Relaxed structures from a DFT study of these cases:
- C on Si's site with added H near the interface of SiO2 on 4H-SiC(11-20)
- C on Si's site near the interface of SiO2 on 4H-SiC(11-20)

They can include metastable forms and reference structures, such as a clean host or a free molecule. Learned potentials proposed many of the starting structures, and made any amorphous part.

A periodic cell (C81H5O57Si105, charge +1), relaxed in r2SCAN:
248
Lattice="10.6618 0 0 0 10.0772 0 0.455 0.5969 26.1351" pbc="T T T"
C 8.098 2.121 0.517
Si 2.798 0.167 0.621
C 2.815 2.089 0.587
C 4.545 7.086 0.649
C 6.412 9.525 0.613
Si 8.112 0.218 0.71
Si 4.565 5.196 0.717
C 10.043 7.23 0.733
Si 6.338 7.63 0.661
Si 1.011 2.642 0.767
Si 6.323 2.73 0.768
C 0.927 4.538 0.777
C 6.331 4.602 0.815
Si 9.916 5.359 0.782
C 1.081 9.523 0.758
Si 1.17 7.677 0.884
Si 9.014 2.737 2.135
Si 0.119 0.178 2.225
Si 5.44 0.157 2.162
Si 3.69 2.677 2.187
C 3.678 4.56 2.239
C 7.261 7.114 2.221
Si 3.711 7.72 2.246
Si 9.038 7.778 2.231
C 3.667 9.624 2.195
C 9.006 9.665 2.225
C 5.455 2.045 2.258
C 0.112 2.062 2.26
C 9.02 4.628 2.266
Si 1.905 5.169 2.288
Si 7.241 5.23 2.309
C 1.975 7.04 2.368
Si 2.793 0.173 3.749
C 2.787 2.066 3.743
C 8.126 2.094 3.72
C 6.349 9.622 3.727
Si 8.12 0.201 3.757
Si 1.005 2.686 3.795
Si 6.343 2.688 3.785
C 1.009 4.568 3.819
C 6.341 4.578 3.817
Si 4.57 5.205 3.783
Si 9.902 5.219 3.805
C 4.602 7.106 3.774
C 9.906 7.121 3.782
Si 1.027 7.725 3.822
Si 6.37 7.738 3.764
C 1.019 9.615 3.766
Si 0.125 0.173 5.31
Si 5.455 0.172 5.288
C 0.121 2.064 5.329
C 5.456 2.065 5.322
Si 3.677 2.688 5.297
Si 9.009 2.698 5.292
C 3.679 4.578 5.323
C 9.01 4.585 5.333
Si 1.905 5.208 5.341
Si 7.234 5.213 5.34
C 1.912 7.103 5.349
C 7.243 7.109 5.311
Si 3.69 7.729 5.308
Si 9.014 7.739 5.315
C 3.68 9.618 5.297
C 9.005 9.63 5.302
Si 2.789 0.171 6.842
Si 8.118 0.176 6.841
C 2.788 2.066 6.845
C 8.118 2.07 6.842
C 4.574 7.104 6.846
Si 6.348 7.731 6.842
C 6.341 9.62 6.84
Si 1.01 2.69 6.867
Si 6.34 2.69 6.862
C 1.014 4.578 6.879
C 6.344 4.579 6.88
Si 4.57 5.209 6.861
Si 9.901 5.213 6.862
C 9.903 7.11 6.855
Si 1.018 7.731 6.869
C 1.011 9.619 6.856
C 5.45 2.067 8.409
C 10.781 2.068 8.416
Si 3.672 2.688 8.388
Si 9.004 2.692 8.387
C 3.682 4.576 8.405
C 9.012 4.58 8.398
Si 1.907 5.209 8.41
Si 7.236 5.21 8.41
C 1.908 7.105 8.405
C 7.238 7.106 8.382
Si 3.683 7.727 8.377
Si 9.013 7.732 8.386
C 3.674 9.616 8.389
C 9.003 9.62 8.387
Si 5.449 10.25 8.385
Si 10.781 10.251 8.395
C 2.781 2.061 9.929
C 8.109 2.065 9.931
Si 4.571 5.204 9.942
Si 9.91 5.208 9.922
C 4.576 7.099 9.909
C 9.911 7.103 9.923
Si 1.019 7.73 9.933
Si 6.35 7.731 9.906
C 1.003 9.622 9.944
C 6.332 9.622 9.936
Si 2.78 10.245 9.929
Si 8.112 10.248 9.921
Si 1.006 2.69 9.96
Si 6.333 2.687 9.954
C 1.025 4.577 9.957
C 6.346 4.575 9.968
C 7.271 7.101 11.425
Si 3.682 7.715 11.427
C 5.439 2.083 11.522
C 10.763 2.077 11.527
Si 3.655 2.678 11.467
Si 8.992 2.684 11.464
C 3.697 4.56 11.498
C 9.022 4.572 11.451
Si 1.913 5.208 11.497
Si 7.258 5.21 11.487
C 1.912 7.104 11.471
Si 9.038 7.737 11.451
C 3.664 9.607 11.48
C 8.995 9.62 11.462
Si 5.432 10.251 11.48
Si 10.773 10.258 11.483
C 4.62 7.034 12.902
Si 6.36 7.696 12.918
C 2.722 2.033 12.963
C 8.065 2.03 12.994
Si 4.603 5.166 13.039
Si 9.891 5.23 12.97
C 9.94 7.107 13
Si 1.051 7.743 13.014
C 0.979 9.621 13.035
C 6.297 9.593 13.016
Si 2.753 10.23 13.021
Si 8.067 10.213 12.99
Si 0.99 2.719 13.086
Si 6.337 2.702 13.08
C 1.038 4.613 13.07
C 6.451 4.643 13.151
Si 8.885 2.764 14.445
C 8.808 4.684 14.442
C 7.269 5.31 14.387
C 7.258 6.939 14.415
Si 3.812 7.658 14.391
Si 3.57 2.581 14.486
C 2.038 7.194 14.544
Si 8.984 7.658 14.501
C 3.719 9.499 14.524
C 8.939 9.515 14.479
Si 10.648 10.214 14.524
C 5.374 2.016 14.613
C 10.643 2.061 14.602
C 3.72 4.494 14.62
Si 1.937 5.314 14.614
Si 5.463 10.171 14.617
H 8.455 9.9 15.384
O 6.579 5.048 15.649
H 2.885 2.082 15.695
O 4.717 7.164 15.726
O 0.819 5.048 15.778
Si 6.262 7.649 15.835
O 6.241 9.286 15.83
O 5.529 2.723 15.894
Si 5.097 4.324 15.913
Si 9.875 5.315 15.889
O 9.591 6.932 15.893
O 3.057 9.44 15.852
O 0.542 9.476 15.877
O 8.38 2.335 15.966
O 10.933 2.428 16.019
Si 1.752 8.4 15.969
Si 9.606 2.799 16.948
O 9.478 4.43 17.205
O 1.617 7.567 17.337
O 4.649 4.733 17.401
H 7.248 6.296 17.415
O 6.95 7.228 17.443
O 9.608 2.067 18.35
Si 1.697 7.774 18.932
O 8.588 8.828 18.949
Si 4.65 4.334 18.965
Si 7.179 8.066 19.012
O 5.831 8.908 18.999
O 3.981 2.908 19.229
O 3.245 8.133 19.196
O 0.587 8.885 19.328
O 6.202 4.319 19.409
O 3.931 10.513 19.573
O 3.834 5.421 19.817
O 1.424 6.446 19.818
Si 4.417 9.024 19.815
Si 9.33 2.105 19.936
Si 9.821 9.186 20.006
Si 3.368 1.781 20.195
O 1.76 1.919 20.215
O 7.788 2.425 20.249
O 7.22 7.018 20.197
O 9.684 0.635 20.453
O 10.24 3.187 20.704
Si 6.913 3.681 20.724
Si 2.532 5.694 20.747
Si 1.067 2.939 21.274
O 1.877 4.339 21.305
O 7.794 4.842 21.401
O 9.679 8.367 21.374
O 4.669 8.609 21.35
Si 7.202 6.307 21.68
O 3.746 1.817 21.76
O 5.808 3.277 21.797
O 3.049 6.61 21.983
O 5.675 6.338 22.206
Si 4.43 7.368 22.379
Si 4.999 2.211 22.685
O 1.053 2.308 22.77
O 8.13 6.995 22.793
Si 8.992 8.361 22.839
O 5.898 0.92 22.975
O 7.986 9.583 23.117
Si 7.187 0.665 23.924
O 8.065 2.032 23.921
O 4.396 7.931 23.883
O 10.037 3.757 24.02
O 10.158 8.308 23.955
O 4.511 2.881 24.051
Si 0.862 3.137 24.152
O 2.221 4.037 24.332
O 7.59 4.567 24.432
Si 8.643 3.306 24.744
Si 3.627 3.674 25.13
Si 3.957 8.364 25.373
Si 10.304 8.992 25.41
O 6.468 10.467 25.376
O 4.317 5.1 25.525
Si 7.768 5.796 25.51
O 7.451 7.422 25.467
O 0.964 9.97 25.531
O 3.867 10.002 25.478
O 9.14 10.118 25.517
O 0.759 2.462 25.626
H 6.007 2.886 25.74
O 9.379 5.645 25.675
O 2.47 7.753 25.695
H 1.91 5.534 26.043

A periodic cell (C81H5O57Si105, net moment 1 μB), relaxed in r2SCAN:
248
Lattice="10.6618 0 0 0 10.0772 0 0.455 0.5969 26.1351" pbc="T T T"
C 8.109 2.121 0.517
Si 2.809 0.161 0.614
C 2.832 2.083 0.582
C 6.423 9.528 0.609
Si 8.125 0.218 0.706
Si 4.576 5.195 0.713
C 4.556 7.085 0.651
C 10.054 7.228 0.733
Si 6.347 7.632 0.652
C 1.089 9.52 0.746
Si 1.028 2.642 0.768
Si 6.336 2.732 0.764
C 0.94 4.537 0.771
C 6.342 4.604 0.808
Si 9.926 5.359 0.776
Si 1.177 7.676 0.882
Si 9.028 2.738 2.131
Si 0.133 0.18 2.218
Si 5.455 0.159 2.157
Si 3.705 2.677 2.182
C 3.692 4.561 2.235
C 7.275 7.117 2.212
Si 3.725 7.721 2.244
Si 9.052 7.78 2.225
C 3.68 9.625 2.189
C 9.021 9.667 2.221
C 5.469 2.047 2.254
C 0.128 2.065 2.261
C 9.034 4.629 2.26
Si 1.919 5.172 2.281
Si 7.256 5.233 2.299
C 1.989 7.042 2.365
Si 2.809 0.177 3.745
C 2.803 2.07 3.739
C 8.143 2.098 3.715
C 6.365 9.626 3.72
Si 8.136 0.205 3.752
Si 1.022 2.69 3.792
Si 6.36 2.692 3.779
C 1.026 4.572 3.813
C 6.358 4.583 3.807
Si 4.586 5.209 3.778
Si 9.919 5.223 3.798
C 4.619 7.109 3.769
C 9.923 7.125 3.775
Si 1.044 7.729 3.818
Si 6.387 7.742 3.757
C 1.036 9.619 3.758
Si 0.144 0.179 5.305
Si 5.474 0.178 5.282
C 0.14 2.07 5.324
C 5.475 2.071 5.314
Si 3.696 2.694 5.293
Si 9.028 2.705 5.287
C 3.699 4.585 5.316
C 9.03 4.592 5.323
Si 1.925 5.214 5.334
Si 7.253 5.219 5.33
C 1.932 7.11 5.342
C 7.263 7.116 5.302
Si 3.709 7.735 5.305
Si 9.034 7.745 5.309
C 3.698 9.624 5.29
C 9.023 9.636 5.294
Si 2.81 0.18 6.838
Si 8.139 0.185 6.836
C 2.809 2.075 6.838
C 8.139 2.079 6.833
C 4.596 7.113 6.839
C 9.925 7.119 6.845
Si 6.37 7.74 6.837
C 1.032 9.628 6.847
C 6.362 9.629 6.829
Si 1.031 2.699 6.862
Si 6.362 2.699 6.855
C 1.037 4.587 6.868
C 6.367 4.588 6.863
Si 4.592 5.218 6.855
Si 9.924 5.222 6.853
Si 1.04 7.74 6.865
C 5.473 2.077 8.397
C 10.805 2.08 8.407
Si 3.696 2.7 8.383
Si 9.028 2.703 8.38
C 3.707 4.588 8.397
C 9.039 4.591 8.383
Si 1.933 5.22 8.402
Si 7.261 5.222 8.394
C 1.932 7.117 8.396
C 7.261 7.118 8.372
Si 3.707 7.738 8.376
Si 9.037 7.743 8.38
C 3.696 9.628 8.38
C 9.027 9.632 8.376
Si 5.472 10.261 8.378
Si 10.804 10.262 8.39
C 2.808 2.076 9.92
C 8.135 2.077 9.917
Si 6.36 2.702 9.943
C 1.057 4.592 9.945
C 6.377 4.588 9.935
Si 4.605 5.218 9.938
Si 9.939 5.222 9.91
C 4.602 7.113 9.901
C 9.936 7.117 9.911
Si 1.045 7.743 9.93
Si 6.376 7.745 9.906
C 1.027 9.636 9.933
C 6.355 9.636 9.921
Si 2.806 10.259 9.926
Si 8.135 10.261 9.914
Si 1.033 2.704 9.954
C 9.052 4.587 11.428
C 7.289 7.117 11.42
Si 3.714 7.73 11.431
Si 9.058 7.75 11.446
C 9.019 9.635 11.449
C 5.469 2.098 11.504
C 10.791 2.093 11.515
Si 3.69 2.698 11.46
Si 9.019 2.701 11.452
C 3.744 4.579 11.497
Si 1.96 5.226 11.486
Si 7.285 5.228 11.463
C 1.941 7.122 11.462
C 3.69 9.623 11.469
Si 5.459 10.266 11.473
Si 10.795 10.273 11.476
Si 9.952 5.249 12.933
C 4.647 7.055 12.905
Si 6.393 7.709 12.944
C 8.093 2.046 12.977
C 2.755 2.052 12.95
C 1.086 4.633 13.039
C 9.964 7.126 12.983
Si 1.073 7.763 13.01
C 1.003 9.642 13.021
C 6.319 9.615 12.998
Si 2.778 10.248 13.014
Si 8.086 10.228 12.981
Si 1.025 2.74 13.073
Si 6.365 2.724 13.068
C 6.501 4.651 13.116
Si 4.654 5.189 13.06
C 7.499 5.383 14.07
Si 8.924 2.785 14.419
C 8.873 4.696 14.384
C 7.289 6.895 14.415
Si 3.844 7.687 14.404
Si 3.603 2.603 14.471
C 2.057 7.221 14.538
Si 8.991 7.673 14.494
C 3.735 9.532 14.51
C 8.961 9.533 14.464
Si 10.668 10.229 14.513
C 5.41 2.062 14.613
C 10.677 2.077 14.585
C 3.717 4.524 14.62
Si 1.955 5.341 14.596
Si 5.497 10.171 14.626
H 8.465 9.903 15.368
H 2.924 2.103 15.685
O 4.703 7.191 15.73
O 5.622 2.86 15.837
O 0.839 5.047 15.752
O 6.259 9.239 15.753
O 3.064 9.475 15.836
O 8.415 2.363 15.944
Si 9.899 5.345 15.855
O 9.658 6.959 15.855
O 0.559 9.501 15.867
O 0.308 2.432 16.005
Si 6.303 7.554 15.96
Si 1.768 8.423 15.968
Si 4.879 4.338 16.082
O 6.189 5.294 16.367
H 6.944 4.844 16.766
Si 9.646 2.818 16.928
O 9.481 4.447 17.159
O 1.622 7.607 17.347
O 4.045 4.401 17.467
O 6.964 7.456 17.456
O 9.657 2.11 18.343
Si 7.122 8.141 18.916
Si 4.429 4.154 19.011
Si 1.701 7.761 18.951
O 8.571 8.884 18.985
O 5.793 9.07 19.108
O 3.299 7.924 19.213
O 6.018 4.314 19.297
O 4.075 2.636 19.355
O 0.611 8.901 19.358
O 3.518 10.31 19.697
O 1.343 6.449 19.842
Si 4.356 8.964 19.849
Si 9.262 2.114 19.908
O 3.618 5.147 19.963
Si 9.811 9.203 20
O 7.702 2.454 20.095
O 7.129 7.125 20.171
Si 3.245 1.666 20.309
O 1.685 2.064 20.269
O 9.658 0.662 20.447
Si 6.798 3.692 20.59
O 10.093 3.191 20.77
Si 2.376 5.677 20.838
Si 0.918 2.988 21.35
O 7.678 4.859 21.259
O 9.709 8.397 21.388
O 4.607 8.596 21.4
O 1.595 4.443 21.51
Si 7.136 6.341 21.584
O 5.745 3.23 21.704
O 3.68 1.711 21.861
O 2.985 6.606 22.023
O 5.627 6.31 22.185
Si 4.389 7.336 22.388
Si 4.986 2.192 22.665
O 8.095 6.975 22.724
O 0.977 2.264 22.808
Si 8.973 8.331 22.818
O 5.917 0.929 22.974
O 7.983 9.562 23.135
Si 7.201 0.662 23.919
O 8.093 2.023 23.922
O 4.401 7.884 23.904
O 4.555 2.907 24.036
O 10.122 8.263 23.965
O 10.05 3.782 24.058
Si 0.858 3.12 24.174
O 2.232 3.998 24.336
O 7.597 4.561 24.428
Si 8.649 3.304 24.743
Si 3.649 3.663 25.121
Si 3.965 8.351 25.375
Si 10.305 8.977 25.398
O 6.479 10.481 25.377
O 4.319 5.098 25.528
Si 7.771 5.797 25.496
O 7.451 7.422 25.455
O 0.973 9.954 25.518
O 3.877 9.991 25.474
O 9.154 10.115 25.519
O 0.759 2.448 25.648
H 6.021 2.887 25.737
O 9.38 5.659 25.675
O 2.477 7.744 25.7
H 1.922 5.53 26.035

A periodic cell (C81H5O57Si105, net moment 1 μB), relaxed in r2SCAN:
248
Lattice="10.6618 0 0 0 10.0772 0 0.455 0.5969 26.1351" pbc="T T T"
C 8.108 2.121 0.517
Si 2.809 0.164 0.615
C 2.829 2.086 0.582
C 4.554 7.086 0.647
C 6.423 9.528 0.609
Si 8.124 0.219 0.707
Si 4.575 5.196 0.71
C 10.055 7.23 0.737
Si 6.346 7.632 0.652
C 1.09 9.522 0.749
Si 1.026 2.643 0.766
Si 6.335 2.733 0.763
C 0.939 4.539 0.77
C 6.341 4.605 0.806
Si 9.925 5.361 0.776
Si 1.179 7.678 0.883
Si 9.027 2.739 2.131
Si 0.132 0.182 2.219
Si 5.454 0.16 2.156
Si 3.704 2.678 2.181
C 3.691 4.562 2.233
C 7.275 7.118 2.212
Si 3.725 7.722 2.241
Si 9.052 7.781 2.227
C 3.68 9.626 2.189
C 9.02 9.668 2.222
C 5.468 2.048 2.253
C 0.126 2.066 2.26
C 9.033 4.63 2.26
Si 1.918 5.172 2.281
Si 7.254 5.234 2.298
C 1.988 7.043 2.365
Si 2.808 0.178 3.744
C 2.802 2.07 3.738
C 8.141 2.099 3.715
C 6.364 9.627 3.719
Si 8.135 0.206 3.752
Si 1.02 2.691 3.791
Si 6.359 2.693 3.778
C 1.025 4.573 3.812
C 6.357 4.583 3.806
Si 4.585 5.21 3.776
Si 9.918 5.224 3.798
C 4.618 7.11 3.768
C 9.922 7.126 3.777
Si 1.043 7.73 3.818
Si 6.386 7.743 3.756
C 1.035 9.62 3.759
Si 0.142 0.18 5.305
Si 5.472 0.179 5.281
C 0.138 2.071 5.324
C 5.473 2.072 5.313
Si 3.694 2.695 5.292
Si 9.026 2.705 5.287
C 3.697 4.585 5.315
C 9.028 4.592 5.323
Si 1.923 5.215 5.334
Si 7.251 5.22 5.328
C 1.93 7.111 5.343
C 7.261 7.117 5.301
Si 3.708 7.736 5.304
Si 9.032 7.746 5.309
C 3.696 9.625 5.289
C 9.022 9.637 5.294
Si 2.808 0.181 6.837
Si 8.137 0.185 6.835
C 2.807 2.076 6.838
C 8.137 2.079 6.833
C 4.593 7.114 6.839
C 9.923 7.118 6.846
Si 6.368 7.741 6.835
C 1.03 9.629 6.848
C 6.36 9.629 6.828
Si 1.03 2.699 6.862
Si 6.359 2.699 6.853
C 1.035 4.588 6.869
C 6.365 4.588 6.861
Si 4.59 5.218 6.854
Si 9.922 5.222 6.853
Si 1.038 7.74 6.865
C 5.471 2.077 8.395
C 10.803 2.08 8.408
Si 3.695 2.7 8.384
Si 9.026 2.703 8.38
C 3.705 4.589 8.396
C 9.036 4.591 8.383
Si 1.932 5.22 8.402
Si 7.258 5.222 8.392
C 1.928 7.117 8.397
C 7.258 7.118 8.37
Si 3.704 7.739 8.376
Si 9.033 7.742 8.379
C 3.693 9.628 8.38
C 9.024 9.631 8.375
Si 5.469 10.261 8.377
Si 10.802 10.262 8.39
C 2.807 2.077 9.924
C 8.134 2.076 9.918
Si 6.357 2.701 9.942
C 1.055 4.591 9.946
C 6.374 4.587 9.931
Si 4.602 5.218 9.937
Si 9.937 5.219 9.91
C 4.596 7.114 9.902
C 9.933 7.115 9.914
Si 1.043 7.744 9.93
Si 6.37 7.745 9.902
C 1.024 9.636 9.934
C 6.351 9.636 9.919
Si 2.804 10.26 9.925
Si 8.13 10.26 9.91
Si 1.033 2.704 9.956
C 9.05 4.585 11.431
C 7.28 7.115 11.415
Si 3.71 7.733 11.434
Si 9.045 7.748 11.437
C 9.016 9.633 11.447
C 5.467 2.094 11.499
C 10.793 2.093 11.519
Si 3.69 2.7 11.467
Si 9.02 2.7 11.453
C 3.743 4.582 11.495
Si 1.959 5.224 11.486
Si 7.279 5.224 11.459
C 1.935 7.121 11.464
C 3.682 9.625 11.468
Si 5.453 10.265 11.475
Si 10.793 10.274 11.475
Si 9.953 5.239 12.933
C 4.64 7.061 12.911
Si 6.382 7.712 12.944
C 8.092 2.046 12.975
C 2.767 2.061 12.969
C 1.083 4.633 13.044
C 9.959 7.121 12.995
Si 1.072 7.767 13.01
C 1 9.643 13.024
C 6.311 9.614 12.997
Si 8.064 10.232 12.964
Si 2.784 10.262 13.016
Si 1.035 2.735 13.08
Si 6.353 2.711 13.069
C 6.498 4.635 13.102
Si 4.646 5.189 13.065
C 7.506 5.362 14.035
Si 8.921 2.753 14.429
C 8.87 4.683 14.389
C 7.286 6.852 14.382
Si 3.832 7.71 14.402
Si 8.905 7.707 14.403
Si 3.624 2.622 14.505
C 2.042 7.229 14.533
C 8.935 9.54 14.458
C 3.727 9.557 14.504
Si 10.655 10.214 14.506
C 5.431 2.078 14.639
C 10.682 2.057 14.591
C 3.719 4.535 14.62
Si 1.974 5.345 14.59
Si 5.525 10.121 14.687
H 8.406 9.888 15.352
H 2.924 2.133 15.711
O 0.828 5.075 15.747
O 6.256 9.1 15.725
O 5.716 2.958 15.789
O 4.578 7.239 15.767
O 3 9.548 15.809
O 8.426 2.305 15.945
Si 9.886 5.216 15.868
O 9.597 6.928 15.932
O 0.482 9.415 15.864
O 0.312 2.407 16.014
Si 6.243 7.226 16.014
Si 1.785 8.434 15.956
Si 4.984 4.45 16.055
O 6.166 5.503 16.254
H 10.081 7.487 16.571
Si 9.639 2.74 16.949
O 9.524 4.373 17.197
O 1.522 7.615 17.337
O 4.127 4.421 17.44
O 7.023 7.438 17.468
O 9.64 2.022 18.356
Si 1.708 7.785 18.949
Si 7.157 8.116 18.912
Si 4.469 4.197 18.987
O 8.622 8.852 18.978
O 3.304 7.98 19.128
O 5.835 9.054 19.109
O 6.046 4.319 19.326
O 4.033 2.711 19.373
O 0.63 8.927 19.378
O 3.605 10.35 19.657
O 1.366 6.472 19.839
Si 4.385 8.973 19.814
Si 9.259 2.091 19.928
O 3.668 5.237 19.911
Si 9.823 9.198 20.028
O 7.709 2.446 20.128
O 7.169 7.135 20.2
Si 3.263 1.676 20.3
O 1.683 1.99 20.273
O 9.64 0.646 20.499
Si 6.809 3.694 20.613
O 10.119 3.184 20.741
Si 2.413 5.678 20.809
Si 0.941 2.965 21.325
O 7.693 4.854 21.292
O 1.656 4.407 21.436
O 9.726 8.372 21.403
O 4.58 8.58 21.368
Si 7.153 6.34 21.602
O 5.753 3.231 21.727
O 3.688 1.705 21.856
O 2.991 6.586 22.025
O 5.639 6.321 22.193
Si 4.39 7.335 22.379
Si 4.988 2.185 22.67
O 0.982 2.277 22.8
O 8.106 6.967 22.753
Si 8.982 8.323 22.831
O 5.92 0.919 22.975
O 7.993 9.557 23.136
Si 7.205 0.657 23.918
O 8.095 2.02 23.922
O 4.393 7.9 23.891
O 4.548 2.891 24.043
O 10.133 8.262 23.974
O 10.047 3.783 24.055
Si 0.858 3.127 24.169
O 2.232 4.006 24.331
O 7.596 4.559 24.43
Si 8.649 3.303 24.742
Si 3.647 3.663 25.119
Si 3.963 8.356 25.368
Si 10.308 8.98 25.404
O 6.481 10.478 25.376
O 4.321 5.096 25.525
Si 7.772 5.799 25.494
O 7.451 7.423 25.457
O 0.973 9.958 25.522
O 3.876 9.995 25.474
O 9.155 10.116 25.521
O 0.761 2.453 25.642
H 6.02 2.886 25.736
O 9.381 5.661 25.674
O 2.476 7.747 25.7
H 1.921 5.531 26.035

A periodic cell (C81H5O57Si105, net moment 1 μB), relaxed in r2SCAN:
248
Lattice="10.6618 0 0 0 10.0772 0 0.455 0.5969 26.1351" pbc="T T T"
C 8.109 2.118 0.518
Si 2.81 0.159 0.617
C 2.829 2.08 0.586
C 6.423 9.525 0.608
Si 8.126 0.215 0.706
Si 4.576 5.191 0.712
C 4.556 7.081 0.652
C 10.055 7.225 0.735
Si 6.347 7.629 0.652
Si 1.025 2.638 0.767
Si 6.336 2.729 0.763
C 0.939 4.534 0.77
C 6.342 4.601 0.807
Si 9.926 5.357 0.775
C 1.091 9.517 0.75
Si 1.179 7.674 0.884
Si 9.028 2.735 2.131
Si 0.133 0.177 2.219
Si 5.455 0.155 2.156
Si 3.705 2.673 2.184
C 3.692 4.557 2.235
C 7.276 7.114 2.212
Si 3.726 7.717 2.244
Si 9.053 7.776 2.226
C 3.682 9.621 2.192
C 9.021 9.663 2.222
C 5.469 2.043 2.254
C 0.127 2.061 2.261
C 9.035 4.626 2.259
Si 1.919 5.167 2.281
Si 7.256 5.229 2.298
C 1.99 7.038 2.366
Si 2.81 0.173 3.746
C 2.804 2.065 3.741
C 8.143 2.094 3.715
C 6.365 9.622 3.72
Si 8.136 0.201 3.753
Si 1.022 2.686 3.792
Si 6.36 2.688 3.778
C 1.027 4.568 3.812
C 6.359 4.578 3.805
Si 4.587 5.205 3.777
Si 9.92 5.219 3.797
C 4.62 7.105 3.77
C 9.924 7.121 3.775
Si 1.045 7.725 3.818
Si 6.388 7.738 3.756
C 1.036 9.615 3.76
Si 0.144 0.174 5.306
Si 5.475 0.173 5.282
C 0.141 2.065 5.326
C 5.475 2.066 5.314
Si 3.697 2.689 5.294
Si 9.028 2.7 5.287
C 3.7 4.58 5.316
C 9.031 4.586 5.322
Si 1.926 5.209 5.333
Si 7.254 5.214 5.328
C 1.933 7.105 5.342
C 7.263 7.111 5.301
Si 3.71 7.73 5.305
Si 9.034 7.74 5.308
C 3.699 9.62 5.291
C 9.024 9.631 5.294
Si 2.812 0.174 6.839
Si 8.14 0.179 6.836
C 2.811 2.07 6.842
C 8.14 2.073 6.833
C 4.597 7.108 6.839
C 9.927 7.113 6.843
Si 6.371 7.735 6.835
C 1.033 9.623 6.849
C 6.363 9.623 6.829
Si 1.033 2.693 6.864
Si 6.363 2.693 6.853
C 1.039 4.582 6.868
C 6.368 4.582 6.861
Si 4.594 5.212 6.854
Si 9.926 5.216 6.85
Si 1.041 7.734 6.864
C 0.145 2.073 8.41
C 5.475 2.07 8.396
Si 3.698 2.693 8.387
Si 9.03 2.697 8.378
C 3.709 4.582 8.397
C 9.041 4.585 8.38
Si 1.936 5.215 8.401
Si 7.263 5.216 8.389
C 1.933 7.111 8.395
C 7.262 7.112 8.368
Si 3.708 7.732 8.376
Si 9.038 7.736 8.377
C 3.697 9.622 8.382
C 9.028 9.625 8.375
Si 5.474 10.254 8.378
Si 10.806 10.256 8.392
C 2.81 2.069 9.93
C 8.138 2.069 9.916
Si 6.363 2.695 9.939
C 1.061 4.586 9.944
C 6.379 4.58 9.929
Si 4.609 5.212 9.936
Si 9.942 5.215 9.905
C 4.602 7.107 9.901
C 9.937 7.11 9.908
Si 1.046 7.737 9.929
Si 6.377 7.737 9.903
C 1.029 9.629 9.935
C 6.356 9.629 9.921
Si 2.808 10.252 9.929
Si 8.136 10.252 9.913
Si 1.037 2.699 9.957
Si 9.027 2.694 11.447
C 9.059 4.577 11.422
C 7.288 7.108 11.411
Si 3.715 7.724 11.433
Si 9.057 7.739 11.443
C 9.022 9.627 11.447
C 5.468 2.085 11.5
C 10.801 2.086 11.524
Si 3.693 2.692 11.469
C 3.748 4.572 11.497
Si 1.964 5.221 11.484
Si 7.291 5.22 11.453
C 1.942 7.116 11.461
C 3.689 9.618 11.473
Si 5.46 10.252 11.476
Si 10.798 10.265 11.479
Si 9.96 5.245 12.925
C 4.646 7.051 12.908
Si 6.399 7.694 12.948
C 8.094 2.033 12.97
C 2.778 2.052 12.987
Si 6.369 2.71 13.043
C 1.094 4.625 13.038
C 9.964 7.12 12.978
Si 1.068 7.758 13.007
C 1.004 9.64 13.026
C 6.323 9.601 12.997
Si 2.786 10.243 13.025
Si 8.085 10.21 12.979
Si 1.033 2.733 13.088
C 6.505 4.629 13.099
Si 4.661 5.186 13.051
C 7.523 5.363 14.025
Si 8.933 2.789 14.391
C 8.885 4.681 14.37
C 7.3 6.853 14.376
Si 3.831 7.685 14.403
Si 3.616 2.614 14.518
C 2.043 7.22 14.532
Si 8.975 7.657 14.492
C 3.732 9.533 14.515
C 8.953 9.518 14.464
Si 10.659 10.209 14.519
C 5.441 2.04 14.62
C 10.657 2.058 14.599
C 3.731 4.524 14.629
Si 1.95 5.343 14.595
Si 5.527 10.07 14.668
H 8.442 9.865 15.37
H 2.935 2.123 15.735
O 0.835 5.029 15.744
O 4.611 7.164 15.747
O 6.25 9.083 15.734
O 5.771 2.937 15.825
O 9.661 6.949 15.847
O 3.043 9.488 15.826
O 8.344 2.411 15.932
Si 9.891 5.338 15.858
O 0.545 9.489 15.877
O 10.912 2.402 16.028
H 6.743 2.867 16.048
Si 6.285 7.236 16.005
Si 1.763 8.418 15.97
Si 4.916 4.597 16.076
O 6.218 5.466 16.273
Si 9.605 2.831 16.945
O 9.502 4.447 17.172
O 1.626 7.599 17.347
O 4.112 4.418 17.457
O 6.993 7.433 17.485
O 9.557 2.092 18.339
Si 7.146 8.128 18.919
Si 4.466 4.169 19.012
Si 1.715 7.761 18.951
O 8.59 8.888 18.995
O 5.819 9.065 19.121
O 3.312 7.933 19.206
O 4.061 2.66 19.337
O 6.047 4.295 19.321
O 0.629 8.902 19.365
O 3.558 10.321 19.672
O 1.362 6.447 19.84
Si 4.378 8.965 19.843
Si 9.252 2.103 19.928
O 3.652 5.176 19.947
Si 9.827 9.2 20.007
O 7.698 2.428 20.175
O 7.157 7.136 20.199
Si 3.257 1.666 20.293
O 1.691 2.038 20.259
O 9.687 0.662 20.457
Si 6.806 3.691 20.63
O 10.113 3.197 20.739
Si 2.401 5.675 20.828
Si 0.933 2.98 21.331
O 7.69 4.858 21.29
O 9.725 8.394 21.395
O 4.604 8.6 21.401
O 1.633 4.424 21.482
Si 7.153 6.346 21.601
O 5.733 3.251 21.734
O 3.687 1.709 21.846
O 2.998 6.597 22.024
O 5.641 6.319 22.197
Si 4.398 7.339 22.389
Si 4.982 2.187 22.671
O 8.113 6.972 22.746
O 0.978 2.269 22.797
Si 8.986 8.331 22.822
O 5.921 0.926 22.97
O 7.992 9.561 23.135
Si 7.204 0.658 23.916
O 8.095 2.02 23.922
O 4.401 7.888 23.905
O 4.541 2.88 24.049
O 10.135 8.265 23.968
O 10.049 3.78 24.055
Si 0.858 3.12 24.168
O 2.231 3.999 24.334
O 7.596 4.557 24.429
Si 8.65 3.301 24.743
Si 3.644 3.658 25.124
Si 3.965 8.35 25.376
Si 10.31 8.977 25.401
O 6.482 10.476 25.374
O 4.321 5.091 25.527
Si 7.772 5.796 25.495
O 7.451 7.42 25.456
O 0.976 9.953 25.522
O 3.878 9.99 25.478
O 9.157 10.114 25.521
O 0.76 2.447 25.642
H 6.021 2.883 25.737
O 9.381 5.657 25.674
O 2.477 7.742 25.702
H 1.922 5.526 26.035
